## Ba2AgAs in R-3m
LDA results
remark: doubtful: it includes the strain energy of another functional's geometry
ΔH$_f$: -0.58 eV/atom

## HfZr$_3$Au$_2$ in #99
PET-OMAD-S (machine-learned potential) results
bulk modulus: 121 GPa

## Na3In2GaO6 in P-31m, -1% uniaxial strain along [0001]
r2SCAN results
avg. transverse strain ε$_T$: 0.059 %

## VPbO$_2$ in #166, -1% uniaxial strain along [11-20]
HSE06 results
remark: doubtful: the cells may be in different spin or electronic states, so their differences needn't come from the stated change
DOS within ~0.2 eV of E$_F$: 0.100 states/eV per atom
spin polarization near the Fermi level: 20.26 %
strain energy: -8.716 meV/atom
uniaxial tensile stress (negative in compression): 3.208 GPa

## MgLaCu$_2$ in #225, +1.2% biaxial strain in the (111) plane
r²SCAN-L results
remark: doubtful
strain energy: -0.679 meV/atom

## MoPt$_2$Au in #123
PBEsol results
bulk modulus: 247 GPa

## K$_2$AuAgS$_2$ in #12
HSE06 results
conduction-band effective mass: 0.43 mₑ

## YRh$_4$CuGa$_2$ in #123
r2SCAN results
average volume per atom: 14.7 Å³ per atom

## Ta$_2$Se$_5$ in #65
r²SCAN+D3(BJ)-ATM results
ΔH$_f$: -0.46 eV/atom

## InAl$_5$ in #123
r2SCAN results
DOS within ~0.2 eV of E$_F$: 0.405 states/eV per atom
isotropically averaged Drude plasma energy: 11.61 eV
basal-plane Drude plasma energy ħω_p: 11.94 eV
free-carrier plasma energy in the c direction: 10.93 eV
product of resistivity and electron mean free path, averaged over directions: 5.682 10⁻¹⁶ Ω m²
ρ$_{0λ}$ within the basal plane: 5.374 10⁻¹⁶ Ω m²

## YNi$_4$Sn in #65
r2SCAN results
average volume per atom: 15.0 Å³ per atom

## GeBi$_2$Te$_4$ in #160
LDA results
G$_{VRH}$: 16.81 GPa
polycrystalline Young's modulus (Hill): 43.51 GPa
elastic constant C$_{11}$: 71.06 GPa
elastic constant C$_{12}$: 23.71 GPa
elastic constant C$_{13}$: 21.09 GPa